DFT-r2SCAN predicts that W2Co3Rh3 (space group Pm) has a maximum spin moment within an atomic sphere of 1.56 Bohr magnetons.

DFT-r2SCAN gives SrIrAgGe (space group P4/nmm) a bare plasma frequency ωpl of 4.19 eV, a Fermi velocity vF (rms) of 5.90 ×10⁵ m/s, a product of electrical resistivity ρ and carrier mean free path λ of 19.1 ×10⁻¹⁶ Ω m², a ħω_p,min of 3.03 eV, a highest plasma frequency ωp in any direction of 4.67 eV and a resistivity scaling figure of merit ρλ for the best axis of 16.6 ×10⁻¹⁶ Ω m².